Computed values

ωB97X-D3(BJ) predicts that the initial complex formed between SiH$_{2}$I$_{2}$ and SiH$_{2}$ in the gas phase en route to the insertion product SiH$_{2}$ISiH$_{2}$I (singlet) has an entropy at 298 K and 1 bar relative to the separated reactants of -156.8 J/(mol K), a H-Si distance (shortest additional bond between the two reactants) of 1.54 Å, a H-Si Mayer bond order (shortest additional bond between the two reactants) of 0.68, a H-Si distance (longest additional bond between the two reactants) of 1.96 Å, a H-Si Mayer bond order (longest additional bond between the two reactants) of 0.23 and a total Hirshfeld charge on the first reactant's atoms of -0.07 e.
DD-PBE0 gives one F atom replacing one O atom in amorphous In-Ga-Zn oxide (In:Ga:Zn atomic ratio 3:1:2) (at an O site originally bonded to Ga at 1.80 Å, In at 2.07 Å, In at 2.24 Å, Fermi level at the conduction band minimum, against ½F2 and ½O2) (remark: a learned potential made the glass; not checked against measurements; one site in one model; the ion has left its site, so it's more like an interstitial near a neutral vacancy) a formation energy (charge -1) of -0.16 eV.
one-shot HSE06 on r²SCAN+rVV10 orbitals and geometries gives an isolated slab of 8 cation layers cut parallel to the ($\bar{2}$01) plane of β-Ga$_{2}$O$_{3}$ (space group C2/m) (indexed on a 12.2 × 3.0 × 5.8 Å cell, bare) (remark: not checked against measurements; the k-mesh can miss a band edge) an ionisation energy (mean of both faces) of 8.88 eV, an electron affinity (mean of both faces) of 4.89 eV and a calculated band gap (counting any surface states) of 3.99 eV.
ωB97M(2)//PBE0-D3(BJ) gives the gas-phase reaction Rh2Cl6 → 2 RhCl3 (remark: not checked against measurements; a ground state's spin is unsure) a dissociation enthalpy at 298 K of 210.8 kJ/mol.